[HSE06 ΔSCF on r²SCAN geometries] a-InGaZnO4 (cooling rate 3 K/ps), nearest metal to an H on metal at interstitial H (charge -1) (remark: not checked against measurements; a learned potential made the glass; most sites include a lasting rearrangement of the glass; most sites probably have a lower form): 1σ of the In 3d CLS (N = 7 sites with In as that atom) = 0.33 eV, 1σ of the Zn 2p CLS (N = 15 sites with Zn as that atom) = 0.22 eV